germanium selenide (GeSe) (P63/mmc, hexagonal) | LDA (remark: doubtful: it includes the strain energy of another functional's geometry) | ΔEf -0.15 eV atom⁻¹; vs observed: GeSe (Pnma): formation enthalpy = -50.3 kJ/mol (298.15 K)
Zr4AlN3 (P63/mmc) | GGA-PBE | ΔEf -1.43 eV atom⁻¹
SnTiS3Te (P3m1, trigonal) | LAK (remark: doubtful: it includes the strain energy of another functional's geometry) | ΔEf -0.79 eV atom⁻¹
TaTi (Pm-3m, cubic) | GGA-PBEsol | ΔEf 0.11 eV atom⁻¹
In2Pt10CSe (Pmmm, orthorhombic) | SevenNet-l3i5 (machine-learned potential) | ΔEf 0.01 eV atom⁻¹
CuRbSe (F-43m, cubic) | PBE+D3(BJ) (remark: doubtful: it includes the strain energy of another functional's geometry) | ΔEf 0.05 eV atom⁻¹
Zr2CaPbO6 (P4/mmm, tetragonal) | optB86b-vdW (remark: doubtful: it includes the strain energy of another functional's geometry) | ΔEf -3.03 eV atom⁻¹
In3As2Sb (P3m1, trigonal) | PW91 (remark: doubtful: it includes the strain energy of another functional's geometry) | ΔEf -0.17 eV atom⁻¹